slab of GaN with SiO2-covered polar faces, N vacancy (charge +3; 5.9 Å into the GaN from the interface at the N face (000-1) of GaN; nearest its centre are Ga at 2.3 Å, Ga at 2.4 Å and Ga at 2.4 Å) in a stack by PBEsol on HSE06 geometries (remark: atoms' shifts narrowly missed their lab check; one small model of the interface) -> initial-state Ga 2p binding-energy shift caused by the defect (one atom 2.3 Å from the defect's centre) 1.82 eV, initial-state Ga 2p binding-energy shift caused by the defect (mean over 2 atoms 2.4 Å from the defect's centre) 1.83 eV, initial-state Ga 2p binding-energy shift caused by the defect (one atom 2.6 Å from the defect's centre) 0.96 eV, initial-state N 1s binding-energy shift caused by the defect (one atom 3.1 Å from the defect's centre) 0.79 eV, initial-state N 1s binding-energy shift caused by the defect (one atom 3.2 Å from the defect's centre, the 3rd highest in value of 3 sorts there) 0.68 eV, initial-state N 1s binding-energy shift caused by the defect (mean over 6 atoms 3.2 Å from the defect's centre, the 2nd highest in value of 3 sorts there) 1.13 eV
slab of GaN with Si3N4-covered polar faces, Ga dangling bond (backed by three N) (charge -1; 0.5 Å into the GaN from the interface at the Ga face (0001) of GaN; nearest its centre are Ga at 0.0 Å, N at 2.0 Å and N at 2.0 Å) in a stack by PBEsol on HSE06 geometries (remark: atoms' shifts narrowly missed their lab check; one small model of the interface; the defect has rebonded away from its first site) -> initial-state Ga 2p binding-energy shift caused by the defect (one atom 0.0 Å from the defect's centre) -0.29 eV, initial-state N 1s binding-energy shift caused by the defect (mean over 2 atoms 2.0 Å from the defect's centre, the lower in value of 2 sorts there) -0.36 eV, initial-state N 1s binding-energy shift caused by the defect (one atom 2.0 Å from the defect's centre, the higher in value of 2 sorts there) -0.25 eV, initial-state Si 2p binding-energy shift caused by the defect (one atom 2.5 Å from the defect's centre) -0.98 eV, initial-state Ga 2p binding-energy shift caused by the defect (one atom 3.1 Å from the defect's centre, the lower in value of 2 sorts there) -0.44 eV, initial-state Ga 2p binding-energy shift caused by the defect (one atom 3.1 Å from the defect's centre, the higher in value of 2 sorts there) -0.32 eV